| crystal | symmetry | case | method | mean Al half-cell voltage on discharge to 0.05 V [V] | aluminum storage capacity with a lower cutoff voltage of 0.05 V [mAh/g] | ΔV/V_0 after Al uptake to a lower cutoff of 0.05 V [%] |
|---|---|---|---|---|---|---|
| rhombohedral Ta₆Au₅C₄ | R-3m | metal: Al, role: anode | r2SCAN meta-GGA | 0.18 | 607 | 124 |